Relaxed structures from a DFT study of C at the coincidence interface of Ru(0001) with β-Si3N4(0001)

They can include metastable forms and reference structures, such as a clean host or a free molecule. Learned potentials proposed many of the starting structures, and made any amorphous part.

A periodic cell (CN96Ru150Si72), relaxed in r2SCAN with the first 67 atoms held:
319
Lattice="13.5215 0 0 -6.7608 11.71 0 0 0 24.551" pbc="T T T"
Ru 2.24 0.791 0.638
Ru 4.955 5.45 0.638
Ru -3.128 5.488 0.618
Ru -0.438 5.472 0.638
Ru 6.314 7.772 0.618
Ru -3.189 10.163 0.618
Ru 4.944 0.763 0.735
Ru -0.457 0.888 0.662
Ru -1.814 3.144 0.735
Ru 6.22 3.066 0.662
Ru 9.002 3.11 0.68
Ru 7.588 5.405 0.707
Ru -1.715 7.775 0.707
Ru 0.995 7.759 0.662
Ru 3.627 7.806 0.735
Ru -0.434 10.147 0.68
Ru -5.877 10.243 0.707
Ru 4.95 10.166 0.68
Ru 7.614 0.785 0.839
Ru 10.392 0.82 0.839
Ru 3.578 3.05 0.823
Ru 0.849 3.183 0.823
Ru 2.329 5.48 0.823
Ru -4.508 7.808 0.788
Ru 2.273 10.108 0.839
N 11.282 1.07 21.818
N 2.063 1.39 21.819
N 6.953 1.432 21.818
N 4.525 4.998 21.819
N 0.169 5.326 21.819
N 8.827 5.316 21.804
N -2.257 8.893 21.804
N 2.044 9.211 21.818
N 6.948 9.215 21.804
Si 9.543 3.704 21.879
Si -1.563 5.524 21.944
Si 5.563 6.399 21.944
Si 5.194 9.401 21.879
Si -1.219 10.318 21.879
Si -4.003 11.5 21.944
N 4.497 0.027 22.009
Si 5.221 1.648 21.953
Si -1.186 2.462 21.953
N -2.228 3.9 22.009
Si 2.723 7.603 21.953
N 4.488 7.787 22.009
N 9.013 0.001 23.216
Si 10.805 0.17 23.215
Si 7.971 1.469 23.215
N 8.974 2.833 23.203
N 2.252 3.904 23.213
Si 8.375 6.158 23.232
N -4.508 7.808 23.184
Si -2.761 8.08 23.232
Si 7.904 9.185 23.232
Si 1.502 10.075 23.215
N -0.181 10.261 23.203
N 4.724 10.329 23.203
Si 1.597 2.174 23.281
Si 4.079 4.202 23.281
Si 1.082 5.337 23.281
N -0.166 2.264 23.372
N 4.882 2.631 23.372
N -2.109 6.414 23.38
N 6.606 6.427 23.38
N 2.041 6.818 23.372
N -4.501 10.583 23.38
Ru 10.332 3.924 2.737
Ru 4.978 8.604 2.732
Ru -1.812 10.902 2.734
Ru 0.907 1.544 2.774
Ru 3.588 1.511 2.805
Ru 6.281 1.572 2.787
Ru 11.726 1.583 2.785
Ru -0.504 3.945 2.801
Ru 2.247 3.907 2.818
Ru 4.961 3.925 2.781
Ru 7.642 3.893 2.759
Ru -1.838 6.239 2.841
Ru 0.866 6.247 2.773
Ru 9 6.204 2.756
Ru 3.647 6.267 2.806
Ru 6.305 6.272 2.843
Ru -3.126 8.611 2.757
Ru -0.442 8.59 2.763
Ru 2.25 8.568 2.782
Ru 7.618 8.614 2.756
Ru -4.495 10.92 2.839
Ru 6.293 10.95 2.76
Ru 8.984 1.587 2.859
Ru 0.883 10.905 2.858
Ru 3.624 10.944 2.857
Ru 2.231 0.781 4.902
Ru 4.942 0.775 4.931
Ru 7.627 0.783 4.927
Ru 10.35 0.802 4.923
Ru 13.048 0.791 4.915
Ru 0.863 3.122 4.915
Ru 3.598 3.117 4.924
Ru 6.292 3.122 4.932
Ru 8.995 3.149 4.918
Ru 11.687 3.131 4.931
Ru -0.476 5.475 4.907
Ru 2.231 5.487 4.917
Ru 4.947 5.47 4.9
Ru 7.647 5.464 4.909
Ru 10.333 5.463 4.919
Ru -1.822 7.821 4.903
Ru 0.881 7.812 4.918
Ru 3.589 7.822 4.93
Ru 6.286 7.824 4.911
Ru 8.994 7.811 4.909
Ru -3.162 10.148 4.92
Ru -0.49 10.145 4.92
Ru 2.24 10.142 4.922
Ru 4.954 10.14 4.913
Ru 7.636 10.152 4.9
Ru 2.227 3.909 7.021
Ru 7.632 8.576 7.048
Ru 6.274 10.939 7.045
Ru 0.878 1.576 7.079
Ru 3.579 1.584 7.09
Ru 6.282 1.587 7.09
Ru 8.988 1.575 7.08
Ru 11.7 1.567 7.073
Ru -0.466 3.901 7.085
Ru 4.925 3.9 7.078
Ru 7.643 3.918 7.06
Ru 10.343 3.903 7.073
Ru -1.837 6.264 7.079
Ru 0.869 6.257 7.075
Ru 3.557 6.252 7.068
Ru 6.292 6.25 7.08
Ru 8.978 6.267 7.053
Ru -3.206 8.59 7.055
Ru -0.485 8.605 7.066
Ru 2.202 8.592 7.077
Ru 4.924 8.597 7.051
Ru -4.539 10.936 7.071
Ru -1.828 10.948 7.069
Ru 0.865 10.942 7.081
Ru 3.564 10.939 7.071
Ru 4.902 5.465 9.117
Ru 7.581 10.125 9.121
Ru 2.213 0.805 9.163
Ru 7.63 0.801 9.208
Ru 10.339 0.792 9.201
Ru 13.059 0.779 9.187
Ru 4.923 0.853 9.206
Ru -1.787 3.102 9.201
Ru 0.872 3.097 9.244
Ru 3.586 3.14 9.248
Ru 8.98 3.13 9.202
Ru 6.293 3.165 9.239
Ru -0.475 5.47 9.158
Ru 2.189 5.481 9.206
Ru 7.658 5.485 9.195
Ru 10.304 5.488 9.153
Ru 0.821 7.817 9.23
Ru 3.514 7.8 9.169
Ru 6.281 7.806 9.176
Ru 8.969 7.815 9.244
Ru -1.866 7.875 9.155
Ru -3.2 10.144 9.154
Ru -0.482 10.167 9.211
Ru 2.187 10.16 9.206
Ru 4.906 10.175 9.157
Ru -1.879 6.29 11.118
Ru -4.586 10.876 11.12
Ru 2.217 3.919 11.241
Ru 10.463 3.932 11.216
Ru 4.844 8.563 11.172
Ru 6.237 10.897 11.22
Ru -1.923 11.035 11.216
Ru 3.51 10.954 11.229
Ru 11.692 1.441 11.275
Ru 9.002 1.531 11.256
Ru 6.396 1.636 11.284
Ru -0.385 3.898 11.339
Ru 4.938 3.869 11.304
Ru 7.669 3.977 11.311
Ru 0.803 6.211 11.32
Ru 8.996 6.187 11.334
Ru 3.423 6.312 11.298
Ru 6.298 6.27 11.255
Ru -3.16 8.648 11.318
Ru -0.588 8.584 11.333
Ru 7.58 8.65 11.29
Ru 2.101 8.67 11.274
Ru 0.879 10.995 11.271
Ru 0.928 1.514 11.37
Ru 3.514 1.659 11.401
C 4.829 5.53 12.472
N 2.121 1.367 13.221
N 0.229 5.301 13.21
N -2.099 8.737 13.209
N 11.289 1.255 13.33
N 6.822 1.362 13.329
Si -1.173 2.596 13.326
Si 9.43 3.707 13.326
N 11.197 3.978 13.348
N 4.891 4.582 13.349
N 8.715 5.264 13.26
Si -1.507 5.578 13.269
Si 6.219 7.325 13.324
Si 3.01 7.587 13.317
N 4.693 8.187 13.315
N 2.165 9.098 13.303
Si 5.475 9.824 13.265
Si -1.117 10.149 13.301
Si -4.059 11.409 13.281
Si 5.105 1.486 13.351
N 7.035 8.93 13.429
N -2.256 11.511 13.363
N 2.325 3.889 14.524
Si 10.788 0.298 14.647
Si 7.936 1.373 14.631
Si 1.608 2.28 14.62
Si 1.293 5.311 14.601
Si -2.652 7.934 14.641
Si 1.629 10.051 14.616
N 2.283 11.698 14.557
N -0.137 2.507 14.724
N 8.968 2.811 14.72
Si 4.068 3.985 14.713
Si 8.376 6.159 14.692
N -1.948 6.368 14.738
N 2.394 6.694 14.704
N -4.382 7.744 14.65
N -0.127 10.21 14.707
N 4.898 10.484 14.742
N 4.651 2.358 14.786
N 6.666 6.495 14.774
Si 8.1 9.136 14.757
N -4.52 10.613 14.754
N 11.272 1.094 16.139
N 2.045 1.407 16.103
N 6.999 1.395 16.128
Si -1.166 2.474 16.148
Si 9.546 3.678 16.136
N -2.211 3.89 16.113
N 4.588 4.909 16.112
N 0.3 5.34 16.08
N 8.82 5.287 16.132
Si -1.465 5.495 16.14
Si 5.591 6.384 16.12
Si 2.807 7.613 16.134
N 4.56 7.829 16.085
N -2.187 8.812 16.094
N 2.084 9.222 16.107
Si 5.291 9.46 16.118
Si -1.163 10.241 16.124
N -2.224 11.651 16.141
Si 5.247 1.549 16.184
N 7.043 9.224 16.154
Si -3.988 11.502 16.155
Si 10.799 0.197 17.546
Si 7.996 1.408 17.55
Si 1.572 2.276 17.543
N 2.299 3.891 17.521
Si 1.261 5.324 17.534
Si 8.32 6.176 17.549
N -4.473 7.789 17.545
Si -2.713 7.972 17.53
Si 1.577 10.08 17.536
N 2.284 11.698 17.537
N -0.186 2.458 17.588
N 4.766 2.456 17.597
N 9.027 2.846 17.569
Si 4.057 4.075 17.556
N 6.559 6.348 17.581
N -1.972 6.366 17.569
N 2.29 6.762 17.573
Si 8.009 9.22 17.582
N -0.184 10.246 17.559
N 4.782 10.297 17.556
N -4.491 10.663 17.6
N 11.308 1.034 18.989
N 2.038 1.415 18.991
N 7.001 1.44 18.988
Si 5.242 1.607 19.043
Si -1.187 2.472 19.028
Si 9.533 3.706 19
N -2.23 3.899 19.03
N 4.546 4.931 18.992
N 0.252 5.344 18.972
N 8.793 5.314 18.984
Si -1.511 5.512 19.019
Si 5.57 6.374 19.02
Si 2.772 7.61 19.026
N 4.528 7.8 19.024
N -2.215 8.831 18.966
N 2.037 9.217 18.983
N 7.001 9.245 18.994
Si 5.239 9.419 18.993
Si -1.189 10.274 18.99
Si -3.987 11.517 19.035
N -2.232 11.702 19.042
Si 10.786 0.178 20.409
Si 7.988 1.431 20.416
Si 1.548 2.285 20.419
N 9.029 2.86 20.425
N 2.263 3.902 20.442
Si 4.02 4.091 20.422
Si 1.219 5.329 20.42
Si 8.305 6.194 20.402
N -4.496 7.805 20.425
Si -2.74 7.988 20.396
Si 7.988 9.231 20.415
Si 1.539 10.09 20.407
N -0.219 10.275 20.424
N 4.739 10.271 20.419
N 2.264 11.706 20.441
N -0.206 2.462 20.475
N 4.744 2.483 20.474
N -2.015 6.378 20.46
N 6.549 6.373 20.471
N 2.251 6.76 20.469
N -4.5 10.662 20.474

A periodic cell (N96Ru150Si72), relaxed in r2SCAN with the first 67 atoms held:
318
Lattice="13.5215 0 0 -6.7608 11.71 0 0 0 24.551" pbc="T T T"
Ru 2.24 0.791 0.638
Ru 4.955 5.45 0.638
Ru -3.128 5.488 0.618
Ru -0.438 5.472 0.638
Ru 6.314 7.772 0.618
Ru -3.189 10.163 0.618
Ru 4.944 0.763 0.735
Ru -0.457 0.888 0.662
Ru -1.814 3.144 0.735
Ru 6.22 3.066 0.662
Ru 9.002 3.11 0.68
Ru 7.588 5.405 0.707
Ru -1.715 7.775 0.707
Ru 0.995 7.759 0.662
Ru 3.627 7.806 0.735
Ru -0.434 10.147 0.68
Ru -5.877 10.243 0.707
Ru 4.95 10.166 0.68
Ru 7.614 0.785 0.839
Ru 10.392 0.82 0.839
Ru 3.578 3.05 0.823
Ru 0.849 3.183 0.823
Ru 2.329 5.48 0.823
Ru -4.508 7.808 0.788
Ru 2.273 10.108 0.839
N 11.282 1.07 21.818
N 2.063 1.39 21.819
N 6.953 1.432 21.818
N 4.525 4.998 21.819
N 0.169 5.326 21.819
N 8.827 5.316 21.804
N -2.257 8.893 21.804
N 2.044 9.211 21.818
N 6.948 9.215 21.804
Si 9.543 3.704 21.879
Si -1.563 5.524 21.944
Si 5.563 6.399 21.944
Si 5.194 9.401 21.879
Si -1.219 10.318 21.879
Si -4.003 11.5 21.944
N 4.497 0.027 22.009
Si 5.221 1.648 21.953
Si -1.186 2.462 21.953
N -2.228 3.9 22.009
Si 2.723 7.603 21.953
N 4.488 7.787 22.009
N 9.013 0.001 23.216
Si 10.805 0.17 23.215
Si 7.971 1.469 23.215
N 8.974 2.833 23.203
N 2.252 3.904 23.213
Si 8.375 6.158 23.232
N -4.508 7.808 23.184
Si -2.761 8.08 23.232
Si 7.904 9.185 23.232
Si 1.502 10.075 23.215
N -0.181 10.261 23.203
N 4.724 10.329 23.203
Si 1.597 2.174 23.281
Si 4.079 4.202 23.281
Si 1.082 5.337 23.281
N -0.166 2.264 23.372
N 4.882 2.631 23.372
N -2.109 6.414 23.38
N 6.606 6.427 23.38
N 2.041 6.818 23.372
N -4.501 10.583 23.38
Ru 10.336 3.923 2.739
Ru 4.981 8.602 2.737
Ru -1.808 10.901 2.736
Ru 0.912 1.544 2.777
Ru 3.593 1.51 2.806
Ru 6.285 1.57 2.787
Ru 11.731 1.581 2.787
Ru -0.497 3.941 2.807
Ru 2.251 3.906 2.82
Ru 4.963 3.926 2.782
Ru 7.647 3.892 2.764
Ru -1.832 6.237 2.846
Ru 0.873 6.245 2.779
Ru 9.006 6.203 2.759
Ru 3.653 6.263 2.81
Ru 6.309 6.269 2.842
Ru -3.122 8.608 2.758
Ru -0.436 8.587 2.765
Ru 2.253 8.567 2.785
Ru 7.621 8.612 2.759
Ru -4.491 10.917 2.841
Ru 6.296 10.947 2.763
Ru 8.989 1.585 2.862
Ru 0.889 10.903 2.862
Ru 3.63 10.941 2.86
Ru 2.24 0.778 4.905
Ru 4.951 0.772 4.936
Ru 7.638 0.78 4.931
Ru 10.36 0.797 4.926
Ru 13.057 0.786 4.919
Ru 0.877 3.12 4.924
Ru 3.604 3.119 4.932
Ru 6.299 3.121 4.929
Ru 9.005 3.146 4.923
Ru 11.698 3.126 4.934
Ru -0.464 5.471 4.911
Ru 2.245 5.477 4.929
Ru 4.953 5.463 4.914
Ru 7.654 5.461 4.913
Ru 10.344 5.458 4.925
Ru -1.812 7.817 4.907
Ru 0.891 7.807 4.929
Ru 3.597 7.814 4.931
Ru 6.294 7.817 4.921
Ru 9.002 7.807 4.912
Ru -3.152 10.143 4.92
Ru -0.481 10.141 4.924
Ru 2.251 10.136 4.927
Ru 4.962 10.134 4.922
Ru 7.642 10.148 4.903
Ru 2.24 3.912 7.049
Ru 6.288 10.93 7.049
Ru 0.89 1.573 7.087
Ru 3.593 1.576 7.09
Ru 6.299 1.578 7.084
Ru 9.005 1.567 7.086
Ru 11.716 1.559 7.081
Ru -0.45 3.896 7.095
Ru 4.941 3.9 7.101
Ru 7.659 3.914 7.073
Ru 10.359 3.894 7.075
Ru 0.893 6.245 7.091
Ru 3.575 6.241 7.102
Ru 6.3 6.237 7.089
Ru -1.816 6.257 7.086
Ru 8.997 6.262 7.054
Ru -3.191 8.584 7.057
Ru -0.468 8.598 7.072
Ru 2.219 8.579 7.084
Ru 4.932 8.582 7.075
Ru 7.647 8.568 7.053
Ru -4.526 10.929 7.073
Ru -1.814 10.943 7.071
Ru 0.881 10.934 7.082
Ru 3.578 10.93 7.08
Ru 7.597 10.114 9.123
Ru 2.226 0.796 9.162
Ru 4.947 0.848 9.208
Ru 7.65 0.789 9.208
Ru 10.359 0.781 9.206
Ru 13.076 0.765 9.195
Ru -1.767 3.093 9.211
Ru 3.61 3.129 9.244
Ru 8.999 3.122 9.209
Ru 6.32 3.15 9.216
Ru 4.92 5.44 9.184
Ru -0.445 5.461 9.169
Ru 7.684 5.467 9.193
Ru 10.329 5.478 9.155
Ru 0.845 7.807 9.246
Ru 3.523 7.782 9.189
Ru 6.293 7.789 9.193
Ru 8.99 7.807 9.249
Ru -1.849 7.87 9.158
Ru -3.184 10.135 9.154
Ru 2.207 10.141 9.211
Ru -0.465 10.159 9.21
Ru 4.92 10.152 9.17
Ru 0.891 3.094 9.263
Ru 2.221 5.493 9.274
Ru -1.854 6.282 11.117
Ru -4.567 10.868 11.121
Ru 10.475 3.922 11.221
Ru 6.311 6.247 11.21
Ru 4.849 8.509 11.19
Ru 3.528 10.939 11.236
Ru 6.243 10.87 11.227
Ru -1.905 11.032 11.214
Ru 11.711 1.428 11.282
Ru 9.02 1.512 11.259
Ru 6.417 1.635 11.278
Ru 2.252 3.904 11.261
Ru 7.657 3.99 11.329
Ru 0.804 6.221 11.349
Ru 9.026 6.18 11.333
Ru -3.144 8.645 11.321
Ru -0.568 8.57 11.334
Ru 7.592 8.637 11.296
Ru 2.112 8.653 11.29
Ru 0.902 10.976 11.271
Ru 0.949 1.505 11.37
Ru 3.548 1.635 11.364
Ru -0.366 3.89 11.358
Ru 4.945 3.924 11.382
Ru 3.566 6.122 11.494
N 4.291 4.84 12.971
N 2.104 1.38 13.229
N 0.196 5.306 13.221
N -2.114 8.754 13.222
N 6.834 1.344 13.316
N 11.278 1.252 13.325
Si 5.12 1.523 13.317
Si -1.194 2.603 13.33
Si 9.414 3.71 13.321
N 8.709 5.272 13.254
Si -1.536 5.585 13.279
Si 6.199 7.277 13.3
Si 2.966 7.581 13.338
N 4.666 8.126 13.319
N 2.159 9.107 13.316
Si 5.445 9.787 13.258
Si -1.134 10.166 13.305
Si -4.068 11.429 13.281
N 11.176 3.982 13.354
N 7.007 8.905 13.427
N -2.263 11.544 13.354
Si 10.782 0.292 14.643
Si 7.934 1.376 14.625
Si 1.578 2.289 14.626
N 2.255 3.895 14.565
Si 3.992 4.099 14.556
Si 1.243 5.317 14.621
Si 1.616 10.06 14.622
N 2.277 11.702 14.562
N -0.166 2.504 14.727
N 4.687 2.484 14.7
N 8.957 2.817 14.715
Si 8.365 6.164 14.687
N -1.977 6.38 14.746
N 2.335 6.706 14.721
N -4.402 7.752 14.652
Si -2.672 7.953 14.651
Si 8.078 9.143 14.748
N -0.14 10.228 14.706
N 4.875 10.467 14.729
N -4.536 10.621 14.746
N 6.645 6.459 14.752
N 4.549 4.94 16.031
N 11.262 1.091 16.135
N 2.034 1.42 16.101
N 6.985 1.418 16.11
Si 5.234 1.62 16.128
Si 9.531 3.685 16.133
N -2.23 3.895 16.117
N 8.81 5.295 16.128
N 0.263 5.352 16.098
Si -1.496 5.504 16.149
Si 5.567 6.39 16.099
Si 2.782 7.622 16.14
N 4.539 7.837 16.08
N -2.205 8.841 16.1
N 2.066 9.232 16.113
Si 5.274 9.46 16.117
Si -1.181 10.278 16.118
Si -4 11.519 16.145
N -2.237 11.706 16.101
Si -1.185 2.478 16.151
N 7.026 9.228 16.15
Si 10.784 0.202 17.545
Si 7.978 1.419 17.54
Si 1.561 2.29 17.54
N 2.281 3.906 17.516
Si 4.037 4.1 17.5
Si 1.24 5.334 17.539
Si 8.306 6.184 17.543
N -4.486 7.798 17.544
Si -2.727 7.989 17.534
Si 1.56 10.092 17.538
N 2.267 11.709 17.534
N -0.198 2.464 17.588
N 4.758 2.487 17.564
N 9.014 2.853 17.565
N -1.993 6.379 17.577
N 6.542 6.35 17.563
N 2.272 6.77 17.578
Si 7.999 9.23 17.575
N -0.202 10.269 17.556
N 4.768 10.303 17.555
N -4.496 10.673 17.59
N 4.518 0.007 19.026
N 11.298 1.038 18.988
N 2.032 1.425 18.986
N 6.989 1.453 18.979
Si 5.23 1.627 19.018
Si -1.195 2.477 19.029
Si 9.523 3.711 18.996
N -2.24 3.905 19.031
N 4.532 4.939 18.962
N 8.782 5.32 18.979
N 0.239 5.351 18.978
Si -1.523 5.519 19.022
Si 5.559 6.378 19.009
Si 2.762 7.617 19.027
N 4.52 7.807 19.021
N -2.225 8.843 18.97
N 2.024 9.224 18.982
N 6.994 9.254 18.99
Si 5.231 9.425 18.991
Si -1.2 10.288 18.989
Si -3.995 11.527 19.028
N 9.017 0.001 20.439
Si 10.78 0.182 20.409
Si 7.979 1.437 20.409
Si 1.546 2.289 20.419
N 9.023 2.864 20.423
N 2.26 3.907 20.44
Si 4.018 4.098 20.406
Si 1.216 5.333 20.419
Si 8.298 6.195 20.401
N -4.501 7.807 20.425
Si -2.746 7.992 20.397
Si 7.985 9.235 20.412
Si 1.533 10.094 20.408
N -0.226 10.282 20.422
N 4.735 10.274 20.42
N -0.21 2.465 20.474
N 4.743 2.489 20.464
N -2.022 6.382 20.464
N 6.542 6.373 20.463
N 2.248 6.764 20.469
N -4.503 10.667 20.469

A slab (CN96Ru150Si72), relaxed in r2SCAN with the first 67 atoms held:
319
Lattice="13.5215 0 0 -6.7608 11.71 0 0 0 35.77" pbc="T T F"
N 11.282 1.07 15.294
N 2.063 1.39 15.295
N 6.953 1.432 15.294
N 4.525 4.998 15.295
N 0.169 5.326 15.295
N 8.827 5.316 15.28
N -2.257 8.893 15.28
N 2.044 9.211 15.294
N 6.948 9.215 15.28
Si 5.221 1.648 15.429
Si -1.186 2.462 15.429
Si 9.543 3.704 15.356
Si -1.563 5.524 15.421
Si 5.563 6.399 15.421
Si 2.723 7.604 15.429
Si 5.194 9.401 15.356
Si -1.219 10.318 15.356
Si -4.003 11.5 15.421
N 4.496 0.027 15.486
N -2.228 3.9 15.486
N 4.488 7.787 15.486
N 9.013 0.001 16.692
Si 10.805 0.17 16.692
Si 7.971 1.469 16.692
N 8.974 2.833 16.679
N 2.252 3.904 16.69
Si 8.375 6.158 16.708
N -4.508 7.808 16.66
Si -2.761 8.08 16.708
Si 7.904 9.185 16.708
Si 1.502 10.075 16.692
N -0.181 10.261 16.679
N 4.724 10.329 16.679
Si 1.597 2.174 16.758
N -0.166 2.264 16.848
N 4.882 2.631 16.848
Si 4.079 4.202 16.758
Si 1.082 5.337 16.758
N 2.041 6.818 16.848
N -2.109 6.414 16.856
N 6.606 6.427 16.856
N -4.501 10.583 16.856
Ru -3.128 5.488 18.645
Ru 6.313 7.772 18.645
Ru -3.189 10.163 18.645
Ru 2.24 0.791 18.666
Ru -0.457 0.888 18.69
Ru 6.22 3.066 18.69
Ru 9.002 3.11 18.708
Ru 4.955 5.45 18.666
Ru 7.588 5.405 18.734
Ru -0.438 5.472 18.666
Ru -1.716 7.775 18.734
Ru 0.995 7.76 18.69
Ru -0.434 10.147 18.708
Ru -5.877 10.243 18.734
Ru 4.95 10.166 18.708
Ru 4.944 0.763 18.763
Ru 3.578 3.05 18.85
Ru -1.814 3.144 18.763
Ru 0.849 3.183 18.85
Ru 2.329 5.48 18.85
Ru -4.508 7.808 18.815
Ru 3.627 7.806 18.763
Ru 7.614 0.785 18.866
Ru 10.392 0.82 18.866
Ru 2.272 10.108 18.866
N 4.504 0.002 6.499
N -2.253 3.906 6.499
N 4.506 7.806 6.499
N 11.256 1.064 6.699
N 2.05 1.436 6.705
N 6.972 1.413 6.699
N 4.492 4.963 6.705
N 0.216 5.314 6.705
N 8.81 5.338 6.693
N -2.267 8.867 6.693
N 2.051 9.238 6.699
N 6.976 9.219 6.693
Si 2.809 0.046 6.944
Si 5.39 1.449 6.944
Si 12.079 2.415 6.944
Si 9.57 3.949 6.933
Si -1.367 5.352 6.944
Si 5.316 6.315 6.944
Si 2.81 7.849 6.944
Si 5.393 9.256 6.933
Si -1.444 10.22 6.933
Si 10.762 0.187 8.048
Si 7.978 1.423 8.048
Si 8.298 6.202 8.044
Si -2.76 7.992 8.045
Si 7.98 9.23 8.044
Si 1.539 10.103 8.048
N 9.013 0.001 8.076
Si 1.538 2.298 8.057
N 9.059 2.851 8.139
N 2.252 3.905 8.085
Si 4.001 4.089 8.057
Si 1.219 5.326 8.057
N -4.508 7.808 8.07
N 4.697 10.246 8.139
N -0.238 10.326 8.139
N 4.696 2.439 8.154
N -0.238 2.521 8.154
N -2.063 6.343 8.15
N 6.522 6.423 8.15
N 2.3 6.753 8.154
N -4.462 10.658 8.15
N 4.505 0.001 9.552
N 11.294 1.003 9.568
N 1.979 1.429 9.575
N 7.005 1.476 9.568
Si 5.248 1.623 9.622
Si -1.221 2.451 9.622
Si 9.491 3.737 9.605
N -2.255 3.905 9.552
N 4.533 4.905 9.575
N 8.739 5.333 9.562
N 0.246 5.38 9.575
Si -1.512 5.526 9.62
Si 5.539 6.354 9.62
Si 2.731 7.639 9.622
N 4.507 7.807 9.552
N -2.228 8.808 9.562
N 1.98 9.235 9.568
N 7.007 9.283 9.562
Si 5.249 9.43 9.605
Si -1.222 10.257 9.605
Si -4.031 11.544 9.62
N 9.013 0.001 11.018
Si 10.769 0.186 11.004
Si 7.976 1.429 11.004
Si 1.534 2.293 11.013
N -0.229 2.47 11.049
N 4.736 2.473 11.049
N 9.012 2.868 11.026
N 2.252 3.905 11.024
Si 4.007 4.088 11.013
Si 1.216 5.333 11.013
Si 8.294 6.198 10.998
N -2.024 6.376 11.046
N 6.531 6.372 11.046
N 2.251 6.771 11.049
N -4.508 7.808 11.004
Si -2.754 7.99 10.998
Si 7.979 9.236 10.998
Si 1.534 10.099 11.004
N -0.229 10.277 11.026
N 4.736 10.279 11.026
N -4.511 10.675 11.046
N 11.289 1.031 12.449
N 6.984 1.457 12.449
N 8.771 5.327 12.44
N -2.239 8.838 12.44
N 2.007 9.226 12.449
N 6.986 9.258 12.44
N 4.503 0.003 12.496
N 2.009 1.422 12.458
Si 5.223 1.619 12.5
Si -1.212 2.475 12.5
Si 9.512 3.72 12.466
N -2.252 3.906 12.496
N 4.524 4.935 12.458
N 0.224 5.357 12.458
Si -1.535 5.52 12.496
Si 5.546 6.377 12.496
Si 2.747 7.62 12.5
N 4.506 7.804 12.496
Si 5.224 9.419 12.466
Si -1.218 10.284 12.466
Si -4.014 11.527 12.496
N 9.013 0.001 13.916
Si 10.776 0.182 13.882
Si 7.975 1.437 13.882
Si 1.538 2.287 13.895
N -0.219 2.464 13.943
N 4.736 2.485 13.943
N 9.019 2.868 13.893
N 2.252 3.905 13.923
Si 4.011 4.094 13.895
Si 1.209 5.333 13.895
Si 8.296 6.196 13.872
N -2.031 6.381 13.939
N 6.539 6.376 13.939
N 2.241 6.765 13.943
N -4.508 7.808 13.895
Si -2.753 7.993 13.872
Si 7.975 9.235 13.872
Si 1.528 10.094 13.882
N -0.233 10.283 13.893
N 4.732 10.273 13.893
N -4.511 10.667 13.939
Ru 0.915 1.538 20.807
Ru 3.592 1.503 20.83
Ru 6.285 1.566 20.816
Ru 11.734 1.575 20.815
Ru -0.495 3.942 20.828
Ru 4.968 3.922 20.814
Ru 7.649 3.887 20.793
Ru 10.339 3.919 20.768
Ru 0.874 6.241 20.808
Ru 9.006 6.202 20.793
Ru 3.656 6.261 20.836
Ru -3.117 8.603 20.79
Ru -0.434 8.583 20.795
Ru 2.259 8.562 20.818
Ru 4.985 8.599 20.767
Ru 7.626 8.608 20.792
Ru -1.807 10.895 20.767
Ru 6.304 10.944 20.793
Ru 8.99 1.58 20.887
Ru 2.253 3.901 20.853
Ru -1.828 6.234 20.87
Ru 6.313 6.269 20.878
Ru -4.49 10.911 20.869
Ru 0.893 10.897 20.886
Ru 3.634 10.935 20.888
Ru 2.249 0.772 22.943
Ru 0.882 3.117 22.947
Ru -0.457 5.473 22.944
Ru 4.964 5.464 22.939
Ru 7.664 5.461 22.947
Ru 10.348 5.461 22.946
Ru -1.802 7.812 22.941
Ru -3.144 10.139 22.947
Ru 7.657 10.148 22.94
Ru 4.961 0.763 22.965
Ru 7.644 0.775 22.957
Ru 10.368 0.794 22.957
Ru 13.066 0.782 22.953
Ru 3.618 3.108 22.956
Ru 6.305 3.115 22.961
Ru 9.013 3.143 22.952
Ru 11.701 3.128 22.963
Ru 2.254 5.484 22.954
Ru 0.905 7.807 22.954
Ru 3.614 7.818 22.971
Ru 6.312 7.823 22.954
Ru 9.013 7.806 22.96
Ru -0.471 10.137 22.954
Ru 2.263 10.139 22.957
Ru 4.976 10.14 22.953
Ru 0.904 1.56 25.107
Ru 3.601 1.561 25.113
Ru 6.306 1.563 25.118
Ru 9.011 1.559 25.11
Ru 11.722 1.56 25.108
Ru -0.45 3.902 25.105
Ru 2.254 3.901 25.073
Ru 4.954 3.9 25.12
Ru 7.658 3.903 25.093
Ru 10.361 3.904 25.107
Ru -1.806 6.244 25.114
Ru 0.903 6.238 25.117
Ru 3.605 6.241 25.119
Ru 6.312 6.246 25.122
Ru 9.007 6.24 25.108
Ru -3.154 8.583 25.104
Ru -0.453 8.582 25.108
Ru 2.253 8.577 25.119
Ru 4.962 8.584 25.098
Ru 7.659 8.585 25.107
Ru -4.505 10.922 25.115
Ru -1.806 10.921 25.114
Ru 0.899 10.923 25.113
Ru 3.605 10.926 25.111
Ru 6.312 10.927 25.105
Ru 2.253 0.774 27.234
Ru 4.955 0.773 27.249
Ru 7.66 0.773 27.238
Ru 10.367 0.778 27.234
Ru 13.07 0.778 27.242
Ru 0.897 3.116 27.237
Ru 9.015 3.117 27.237
Ru 11.716 3.117 27.245
Ru -0.454 5.458 27.234
Ru 4.957 5.459 27.212
Ru 10.364 5.462 27.239
Ru -1.806 7.8 27.244
Ru 0.898 7.8 27.248
Ru -3.159 10.141 27.245
Ru -0.45 10.141 27.244
Ru 2.25 10.145 27.239
Ru 4.959 10.149 27.237
Ru 7.664 10.143 27.238
Ru 3.604 3.116 27.253
Ru 6.308 3.119 27.258
Ru 2.252 5.459 27.254
Ru 7.662 5.46 27.252
Ru 3.607 7.803 27.262
Ru 6.309 7.805 27.254
Ru 9.013 7.801 27.25
Ru 3.597 1.546 29.296
Ru 6.317 1.55 29.295
Ru 0.9 1.56 29.285
Ru 9.011 1.555 29.285
Ru 11.719 1.555 29.285
Ru -0.448 3.896 29.286
Ru 2.189 3.862 29.279
Ru 7.727 3.86 29.284
Ru 10.36 3.9 29.285
Ru -1.804 6.24 29.295
Ru 0.894 6.234 29.296
Ru 9.021 6.235 29.297
Ru -3.154 8.583 29.291
Ru -0.457 8.584 29.289
Ru 2.249 8.588 29.295
Ru 7.662 8.59 29.297
Ru 4.958 8.661 29.287
Ru -4.508 10.926 29.295
Ru -1.805 10.915 29.288
Ru 0.9 10.924 29.29
Ru 3.605 10.923 29.285
Ru 6.308 10.919 29.283
Ru 4.955 3.797 29.358
Ru 3.52 6.289 29.358
Ru 6.392 6.289 29.361
C 4.956 5.455 30.318
